Calculated properties

Nb3MoW (#63)
functional: PET-OMAD-S (machine-learned potential)
shear modulus (Hill average): 54.81 GPa
Young's modulus (Hill average): 150.2 GPa
highest zone-centre vibration of the computed cell: 228.6 cm⁻¹
energy of mixing from Nb3Mo2 and Nb3W2 in the I4/mmm structure: -0.027 meV/atom
Poisson's ratio (Hill average): 0.370
longitudinal speed of sound in a polycrystal: 4.887 km/s

Ba2Cu3Ga (#25)
functional: MACE-MPA-0 (machine-learned potential)
shear modulus (Hill average): 15.26 GPa
Young's modulus (Hill average): 39.59 GPa
Poisson's ratio (Hill average): 0.297
longitudinal speed of sound in a polycrystal: 3.059 km/s
transverse speed of sound in a polycrystal: 1.643 km/s
elastic Debye temperature: 183.9 K

In2Te5(I)
functional: rVV10
shear modulus (Hill average): 9.28 GPa
Young's modulus (Hill average): 24.25 GPa
Poisson's ratio (Hill average): 0.307

Na6OPo2 (#164)
functional: PET-MAD-S 1.6 (machine-learned potential)
shear modulus (Hill average): 14.38 GPa
Young's modulus (Hill average): 35.63 GPa
elastic constant C11: 46.11 GPa
elastic constant C12: 12.48 GPa
elastic constant C13: 14.17 GPa
elastic constant C33: 32.96 GPa

Sr2AgHg (#38)
functional: PET-OMAD-S (machine-learned potential)
shear modulus (Hill average): 13.02 GPa
Young's modulus (Hill average): 33.87 GPa
Poisson's ratio (Hill average): 0.300
longitudinal speed of sound in a polycrystal: 2.670 km/s
transverse speed of sound in a polycrystal: 1.427 km/s
elastic Debye temperature: 150.4 K

AlLa2Y (P4mm)
functional: MACE-MPA-0 (machine-learned potential)
shear modulus (Hill average): 21.75 GPa
Young's modulus (Hill average): 55.07 GPa
elastic constant C11: 67.38 GPa
elastic constant C12: 14.40 GPa
elastic constant C13: 34.50 GPa
elastic constant C33: 52.11 GPa

MgZn5CdO7 (#8)
functional: MACE-MPA-0 (machine-learned potential)
shear modulus (Hill average): 37.52 GPa
Young's modulus (Hill average): 101.7 GPa
highest zone-centre vibration of the computed cell: 542.4 cm⁻¹
energy of mixing from MgZn6O7 and MgCd6O7 in the Imm2 structure: 6.902 meV/atom
Poisson's ratio (Hill average): 0.355
longitudinal speed of sound in a polycrystal: 5.631 km/s

SrLiBi (#109)
functional: PBEsol
shear modulus (Hill average): 18.50 GPa
Young's modulus (Hill average): 46.12 GPa
elastic constant C11: 65.15 GPa
elastic constant C12: 10.16 GPa
elastic constant C13: 13.46 GPa

PdAg2I6 (P-31m)
functional: WC
shear modulus (Hill average): 6.81 GPa
Young's modulus (Hill average): 19.48 GPa
elastic constant C11: 55.00 GPa
elastic constant C12: 37.42 GPa
elastic constant C13: 43.83 GPa
elastic constant C33: 56.59 GPa

Ca8CoPt (#225)
functional: MACE-MPA-0 (machine-learned potential)
shear modulus (Hill average): 13.43 GPa
Young's modulus (Hill average): 34.23 GPa
highest zone-centre vibration of the computed cell: 208.3 cm⁻¹
energy of mixing from Ca4Co and Ca4Pt in the Pm-3m structure: 9.047 meV/atom
Poisson's ratio (Hill average): 0.275
longitudinal speed of sound in a polycrystal: 4.018 km/s

CaMg3Rh4N4 (#121)
functional: PET-MAD-S 1.6 (machine-learned potential)
shear modulus (Hill average): 54.60 GPa
Young's modulus (Hill average): 146.0 GPa
highest zone-centre vibration of the computed cell: 903.4 cm⁻¹
energy of mixing from CaRhN and MgRhN in the P42/mmc structure: -2.795 meV/atom
Poisson's ratio (Hill average): 0.337

Y2AlInO6 (#14)
functional: PBEsol
shear modulus (Hill average): 82.29 GPa
Young's modulus (Hill average): 214.8 GPa
Poisson's ratio (Hill average): 0.305
longitudinal speed of sound in a polycrystal: 6.975 km/s
transverse speed of sound in a polycrystal: 3.696 km/s